{"formula": "bilayer of H-WSTe (Te-W-S from the bottom) on H-WSTe (S-W-Te from the bottom) in AbA CbC stacking", "case": "anion positions in capital letters, lowest atomic plane first", "xc": "optB86b-vdW", "remark": "not checked against measurements", "interlayer shear mode of rigid layers [cm-1]": 4.8, "interlayer breathing mode of rigid layers [cm-1]": 22.4}